Computed values

Calculations on an isolated sheet of Zr2WTiSe8 (C2/m, monoclinic) (2-layer slab) with rev-vdW-DF2 (remark: doubtful) yield a density of states within about 0.2 eV of the Fermi level of 0.471 states/eV per atom. With LAK, we obtain for YInAl2O6 (R32, rhombohedral) (remark: doubtful: it includes the strain energy of another functional's geometry) an energy of formation of -3.09 eV per atom. With GGA-PBE, we obtain for the (001) surface of Sc5N4P (I4/m) (4.8 Å film) a calculated smallest direct gap of 0.554 eV. Calculations on ScInN2 (P4/mmm, tetragonal) with PET-OMAD-S+D3(BJ) (machine-learned potential) yield a lowest optical phonon at the zone centre (negative if imaginary) of 165.6 cm⁻¹. Calculations on CaCd3C4O12 (P-1, triclinic) with GGA-PBE (remark: doubtful) yield a hole mass (harmonic mean over directions) of 3.343 m_e. With GGA-PBEsol, we obtain for a (11-20)-oriented Sn2SSe surface (R-3m, rhombohedral) (4.1 Å slab) a calculated band gap of 1.24 eV. Calculations on an isolated sheet of MoSTe with SCAN (remark: doubtful) yield an electron affinity of 3.28 eV. With GGA-PBE, we obtain for a neutral Ta vacancy defect in TaSiC2 (R3m, rhombohedral) (28-atom supercell, elemental reference states) (remark: doubtful: it includes the strain energy of another functional's geometry) a defect formation energy of 3.39 eV. With r²SCAN, we obtain for a (111)-oriented HfRh3 surface (Pm-3m, cubic) (4.5 Å slab) a density of states within about 0.2 eV of the Fermi level of 1.059 states/eV per atom. Calculations on a neutral P-on-As antisite (site 1 of 3) in Ga6NP2As3 (Cm) (36-atom cell) with r²SCAN yield a mean outward shift of the defect site's first shell of neighbours of -0.059 Å and a largest shift of a host atom of 0.061 Å. Calculations on a neutral Hf vacancy defect in Hf2WTiO8 (Cmmm, orthorhombic) (24-atom supercell, elemental reference states) with GGA-PBE (remark: doubtful: it includes the strain energy of another functional's geometry) yield a defect formation energy of 4.02 eV. Calculations on an isolated sheet of NbSnS2Se2 (Cm, monoclinic) (2-layer slab) with rev-vdW-DF2 yield a work function of 5.88 eV. With PET-OMAD-S (machine-learned potential), we obtain for a neutral C vacancy (site 3 of 4) in TaSi3C4 (Cm) (24-atom cell, from the pure elements) a defect formation energy of -0.36 eV. Calculations on a neutral P-on-Se antisite (4-fold site) in NaPSe2 (C2/m) (32-atom cell) with GGA-PBEsol yield a net spin moment of the cell of 1 μB and a largest spin moment on one atom of 0.292 μB. With GGA-PBE, we obtain for CsAu3S2 (P-3m1, trigonal) an energy of formation of -0.51 eV per atom. With GGA-PBEsol, we obtain for Zr2PbSiO8 (I-4m2, tetragonal) a mean electron mass of 0.73 electron masses.